Calculations on C₂Hf₂NTi (space group P3̄m1, no. 164) with LAK yield a density of states within about 0.2 eV of the Fermi energy of 0.159 states/eV per atom. With DFT-r2SCAN, we obtain for HfN₃NbZr (space group P3m1, no. 156) a density of states within about 0.4 eV of the Fermi energy of 0.371 states/eV per atom.